First-principles data

zinc-blende AlP (F-43m, cubic) by DFT (PBE) => mean electronic relative permittivity 8.158, long-wavelength refractive index (mean over directions) 2.856, birefringence (extraordinary less ordinary index) 0.000; vs measured: electronic permittivity = 7.54, refractive index = 3 (zincblende, 298 K)